DFT results

* Br9 Cl3 Cs4 in Pm, monoclinic, gap: HSE06, wavelength: 589, thickness: 500: r2SCAN+rVV10 with independent particles and HSE06's gap, at 589 nm sub-direct-gap refractive index n(589 nm) 2.11, Δn at 589 nm (for hν < direct Eg) 0.758